* ScCo2Ag in P4/mmm: DFT (r2SCAN) mean density of states in a window of roughly ±0.2 eV centred on EF 0.603 states/eV per atom, Fermi velocity averaged over the Fermi surface 3.397 10⁵ m/s, spin polarization near the Fermi level -49.53 %, largest single-site spin moment (m_max) 1.479 μ_B
* tetragonal C3NbZr2 in #139: DFT (PBEsol) mean density of states in a window of roughly ±0.2 eV centred on EF 0.266 states/eV per atom, Drude ħω_p (rms average over x, y and z) 5.115 eV, ab-plane unscreened plasma frequency 5.013 eV, c-axis unscreened plasma energy 5.313 eV, bulk resistivity × MFP, directional mean 12.92 10⁻¹⁶ Ω m², ρλ figure of merit for basal-plane transport 13.38 10⁻¹⁶ Ω m²
* hexagonal AsAuSr in #187: hybrid DFT (HSE06) mean density of states in a window of roughly ±0.2 eV centred on EF 0.145 states/eV per atom
* TiHfCAs in P-6m2: rVV10 mean density of states in a window of roughly ±0.2 eV centred on EF 0.662 states/eV per atom
* rhombohedral CuPd2Sn4 in #166, +1.6% biaxial strain in the (10-10) plane, other dimensions held: HSE12 mean density of states in a window of roughly ±0.2 eV centred on EF 0.280 states/eV per atom, strain energy 6.370 meV atom⁻¹, mean in-plane stress σ∥ (positive = tensile) 2.936 GPa
* hexagonal Ba2Ir in #186: DFT (PBEsol) mean density of states in a window of roughly ±0.2 eV centred on EF 0.657 states/eV per atom, GH 5.96 GPa, Hill-averaged Young's modulus 15.39 GPa, stiffness matrix element C11 36.46 GPa, stiffness matrix element C12 14.66 GPa, stiffness matrix element C13 7.54 GPa
* rhombohedral ordered PbGe0.5Sn0.5 in #166: hybrid DFT (HSE06) mean density of states in a window of roughly ±0.2 eV centred on EF 0.137 states/eV per atom, GH 19.20 GPa, Hill-averaged Young's modulus 49.16 GPa, stiffness matrix element C11 65.69 GPa, stiffness matrix element C12 24.58 GPa, stiffness matrix element C13 20.57 GPa
* orthorhombic In3Nb5 in #65: DFT (PBEsol) mean density of states in a window of roughly ±0.2 eV centred on EF 0.630 states/eV per atom